Calculated properties

compound  symmetry  system  method  remark  result
amorphous ternary oxide containing indium and gallium in a mole ratio of 1 to 5  -  Ga atom (bonded to 4 O at 1.83 to 1.91 Å) (the lower in coupling of 2 such), defect-free, quenched sample 5  HSE06 on r²SCAN geometries  such values missed their lab check; a learned potential made the glass  gallium-71 quadrupolar coupling C_Q -17.0 MHz
3C-SiC  F4̄3m  boron-for-silicon substitution adjacent to a vacant silicon site, 3C polytype, charge -1, spin 1, about Cs symmetry  r²SCAN on HSE06 geometries  such values missed their lab check; the ground state is unsure; may be spin-contaminated; not corrected for spin contamination; values under 150 MHz may be the supercell's  ZFS parameter D (spin-spin only) 4744 MHz; magnitude of the transverse zero-field splitting from dipolar spin-spin coupling alone 41 MHz
O3≡Si• dangling bond near the SiO₂/Si(001) interface  -  3.1 Å into the amorphous SiO2 from interface 1, total charge 0, reaction: Si• + HF → Si-F + H  r²SCAN+rVV10  one path at one site in one model; not checked against measurements  energy of the reaction-path starting point relative to the neutral dangling bond and HF at infinite separation -0.57 eV; transition-state energy relative to the isolated neutral dangling bond and gas-phase HF 0.30 eV; reaction energy referenced to isolated reactants, with the products fully separated -1.18 eV
S on N's site with added H near the interface of SiO2 on the polar faces of GaN  -  3.9 Å into the GaN from interface 1, the Ga face, (0001), of GaN against SiO2  hybrid DFT (HSE06)  one site in one model; not checked against measurements  binding energy with respect to atomic H (positive = exothermic binding), q = +1 → +1 -0.37 eV; Eb vs. free H atom (EF = EV of GaN, positive when bound) 2.90 eV; H binding energy Eb (free-atom reference, positive if bound, EF at GaN midgap) 1.29 eV; binding energy with respect to free atomic hydrogen for a Fermi level at the GaN conduction-band edge (positive means favourable) 0.84 eV
amorphous SiO₂ surface carrying 4.1 × 10¹⁴ OH/cm²  -  band of the antisymmetric Hf-O stretch of O bonded to C and Hf (mixed with the O-C stretch of CH3 bonded to O; one mode per cell) at the reacting site before the step O-H* + O-Hf(OMe)3* → (O)2Hf(OMe)2* + MeOH (earlier: Hf(OMe)4 monomer binds at O-H and loses OMe as MeOH), 1.5 nm² cell  rev-vdW-DF2  one small patch, and a learned potential made the glass  average length of the stretching bonds 1.918 Å
Si  -  substitutional zinc dopant adjacent to chromium in an interstitial position, charge -1, spin 5/2, about C3v symmetry, nucleus: Zn with 4 Si at 2.28 to 2.45 Å and 1 Cr at 2.48 Å, part of the defect, 2.48 Å from the atom with the most spin  r²SCAN on HSE06 geometries  -  ⁶⁷Zn quadrupolar coupling constant CQ -26.2 MHz; ∫(ρ↑ − ρ↓) dV over the atom's Voronoi cell 0.050 electrons
hexagonal VN  P6̄m2  potassium-for-vanadium substitution, rich limits set by the pure elements or spontaneous vacancies, ignoring other compounds  DFT (r2SCAN)  not checked against measurements; a structure wasn't relaxed in its final electronic state  solution energy of K under V-rich conditions, relative to bulk K 9.92 eV; solution energy of K under N-rich conditions, relative to bulk K 7.21 eV
Si dangling-bond defect of the Si_2O≡Si type near the interface of HfSiO₄ on Si(001)  -  0.7 Å into the Si from interface 1, the upper (001) face of Si against HfSiO4, total charge +1, reaction: Si-H + H in a bond of the channel → bare Si + H2  hybrid DFT (HSE06)  one path at one site in one model; this method missed its lab check  energy at the top of the reaction barrier, taking an isolated uncharged dangling bond plus free H₂ plus a hole at the silicon valence-band top as zero 0.41 eV; ΔE of the final state (reference: dangling bond alone at q = 0, free H₂, one hole at the Si VBM) -0.28 eV
gaseous TeH(OtBu)  -  name: (tert-butoxo)hydridotellurium  G0W0@ωB97X-D3(BJ)//ωB97X-D3(BJ)  not checked against measurements  binding energy of occupied level 2, counted from the highest, with levels of like energy grouped 10.1 eV; binding energy of occupied level 3, counted from the highest, with levels of like energy grouped 11.0 eV; binding energy of occupied level 4, counted from the highest, with levels of like energy grouped 12.1 eV; binding energy of occupied level 5, counted from the highest, with levels of like energy grouped 12.7 eV; binding energy of occupied level 6, counted from the highest, with levels of like energy grouped 13.3 eV; binding energy of occupied level 7, counted from the highest, with levels of like energy grouped 13.4 eV
reaction AlH2(EtCp)* → AlH(EtCp)* + H* on Al/Ru-terminated RuAl(110)  -  -  harmonic transition-state theory on RPBE//rev-vdW-DF2  -  log10 of the reaction probability per gas-surface collision at 300 °C 0.0
amorphous In-Ga-Zn oxide (In:Ga:Zn = 2:1:3)  -  O atom (bonded to 1 In and 3 Zn at 1.95 to 2.13 Å), defect-free, quenched sample 6  DFT (r2SCAN)  such values missed their lab check; a learned potential made the glass  ¹⁷O quadrupole coupling C_Q (eQV_zz/h) 2.56 MHz; quadrupolar asymmetry 0.62
SiH₃Cl* → SiH₂Cl* + H* on the Ni-terminated (100) surface of δ-Ni₂Si (b < a < c setting) with 5.7 CO/nm² preadsorbed  -  1.05 nm² cell  harmonic transition-state theory on RPBE//rev-vdW-DF2  the layer rearranges into a higher form than its reference, and a lower one may exist; it may split as it lands  log₁₀ of the forward rate constant kf (s⁻¹) at 200 °C 12.2; log₁₀ of the forward rate constant kf (s⁻¹) at 300 °C 12.5; log₁₀ of the forward rate constant kf (s⁻¹) at 400 °C 12.6